Computed values

Sn4S5Se3, 2D slab, biaxial strain ε∥ = +4.8% / PBEsol+D3 (remark: doubtful) / valence band maximum below the vacuum level: 6.57 eV
chromium triiodide (CrI3), 2D slab / DFT-PBEsol / valence band maximum below the vacuum level: 5.65 eV
nickel(II) chloride (NiCl2), 2D slab, constrained to the ZnCl2 lattice / hybrid DFT (HSE06) / valence band maximum below the vacuum level: 8.22 eV
germanium selenide (GeSe), 2D slab / DFT (LDA) / valence band maximum below the vacuum level: 4.42 eV
WTe2, sheet, +3% biaxial strain in its plane / DFT-PBEsol / valence band maximum below the vacuum level: 4.88 eV
TlGaSSe, 2D slab / DFT-PBEsol (remark: doubtful) / valence band maximum below the vacuum level: 6.69 eV
Sb2S3, sheet, on the lattice of Sb2Se3 / DFT (LDA) / valence band maximum below the vacuum level: 5.59 eV
Sb2Se2Te, 2D slab / DFT-PBEsol (remark: doubtful) / valence band maximum below the vacuum level: 4.98 eV